Calculated properties

- clean Si(111)-2×2 with adatoms, band of the symmetric Si-H stretch of SiH3 bonded to Si (2 modes per cell) at the reacting site after the step Si2H6(g) → SiH3* + SiH3* (at an adatom and the nearest rest atom (bare Si and bare Si)), 1.5 nm² cell: DFT (PBEsol) (remark: not checked against measurements; the product may have lower forms; rough, from few k-points) in-plane infrared intensity I$_x$ + I$_y$ per cell 6.6 km/mol
- α-cristobalite SiO2(101) with 4.9 NH2 per nm², band of the antisymmetric deformation of CH3 bonded to N (mixed with the antisymmetric deformation of CH3 bonded to C; 6 modes per cell) at the reacting site after the step N-H* + Hf(NEtMe)4 → N-Hf(NEtMe)3* + HNEtMe, 1.6 nm² cell: DFT (PBEsol) (remark: not checked against measurements; one of several forms of this termination; the product may have lower forms) IR intensity per cell with the field normal to the surface 6.2 km/mol
- (0001)-oriented β-Si$_3$N$_4$ with 6.0 NH$_2$ and 6.0 NH surface species per nm², band of the symmetric N-H stretch of weakly hydrogen-bonded NH2 bonded to Si (2 modes per cell) at the reacting site before the step N-H* + SiMe3Cl → N-SiMe2Cl* + CH4, in-plane cell area of 1.5 nm²: DFT (PBEsol) (remark: not checked against measurements) IR intensity per cell with the field normal to the surface 4.0 km/mol